Simulation summary

Within r²SCAN, Mg6Zr3Sc5 [Amm2] (remark: doubtful: the cell and its end members may not have kept one structure) is found to have an energy of mixing from Mg3Zr4 and Mg3Sc4 in the I4/mmm structure of -18.18 meV/atom.